Calculated properties

Crystal & Case & Functional & Remark & ¹⁷O quadrupolar coupling constant C_Q [MHz] & Electric field gradient asymmetry parameter \\
\hline
amorphous InGaZnO4 of low density (4.75 g/cm³) & O atom (bonded to 2 In, 1 Ga and 1 Zn; 2.65 Å from the defect) at an O vacancy holding two H (charge +2; as one H on metal and a hydroxyl; the missing O was bonded to 1 Ga and 2 Zn; nearest metals Ga at 1.8 Å, Zn at 2.5 Å, Zn at 2.8 Å, In at 3.1 Å and Ga at 3.7 Å) & DFT-r2SCAN & such values missed their lab check; a learned potential made the glass & -2.27 & 0.64 \\